Al2 Cu1 Pt3 in P3m1, (0001)-plane biaxial strain: +3.6% | r2SCAN | cell volume per atom 15.3 Å³ per atom